Calculated properties

iridium thermal ALD on the Ir(100) surface by alternating Ir(CH2CHCH2)3 and O3 pulses, doses: 10 Pa for 2 s then 100 Pa for 10 s, with 5 s purges; a mean-field microkinetic model on r²SCAN+rVV10//rev-vdW-DF2 (worse than guessing on published processes) (remark: this model missed its lab check; the model has no sink for the precursor's carbon, so any that stays limits growth; no sign that the precursor is stable); high-temperature end of the ALD window for a scan from 50 to 400 °C 400 °C